{"compound": "Cs₆SI₂Br₂", "space_group": "C2/m, No. 12", "method": "r2SCAN+rVV10", "effective mass of electrons [m_0]": 0.52}
{"compound": "Li₅VO₄", "space_group": "P-1, No. 2", "method": "r2SCAN+U", "effective mass of electrons [m_0]": 19.00}
{"compound": "Tl4Sn5S12", "space_group": "P-1", "method": "r2SCAN+rVV10", "effective mass of electrons [m_0]": 0.71}
{"compound": "SrMg₃₀TiO₃₂", "space_group": "P4/mmm, No. 123", "method": "r2SCAN+U", "effective mass of electrons [m_0]": 0.37}
{"compound": "KCu₂H₃", "space_group": "Cmcm, No. 63", "method": "r²SCAN", "effective mass of electrons [m_0]": 0.41}
{"compound": "NaPbIn2Br6", "space_group": "R3", "method": "r2SCAN+rVV10", "effective mass of electrons [m_0]": 3.00}
{"compound": "GaAlSe₃", "space_group": "Cc, No. 9", "method": "r2SCAN+rVV10", "effective mass of electrons [m_0]": 0.32}
{"compound": "Rb2YNpTe4", "space_group": "P2/m", "method": "r2SCAN+rVV10", "effective mass of electrons [m_0]": 0.60}
{"compound": "KTlCr₂O₈", "space_group": "P-3, No. 147", "method": "r²SCAN", "effective mass of electrons [m_0]": 2.40}
{"compound": "DyErAg₂Te₄", "space_group": "Cmm2, No. 35", "method": "r2SCAN+rVV10", "effective mass of electrons [m_0]": 0.54}
{"compound": "C₅H₁₀ErNO₈", "space_group": "P2₁, No. 4", "method": "r2SCAN+rVV10", "effective mass of electrons [m_0]": 7.80}
{"compound": "SrGa₂O(BO₃)₂", "space_group": "R32, No. 155", "method": "r²SCAN", "effective mass of electrons [m_0]": 0.56}
{"compound": "SmTbCF₂", "space_group": "P3m1, No. 156", "method": "r²SCAN", "effective mass of electrons [m_0]": 0.56}
{"compound": "C₁₁H₂₀Cl₃GaN₂", "space_group": "P-1, No. 2", "method": "r2SCAN+rVV10", "effective mass of electrons [m_0]": 6.50}
{"compound": "Pb₂CrTaO₆", "space_group": "Fm-3m, No. 225", "method": "r2SCAN+U", "effective mass of electrons [m_0]": 0.32}
{"compound": "AmBrCl2", "space_group": "Pm", "method": "r2SCAN+rVV10", "effective mass of electrons [m_0]": 24.00}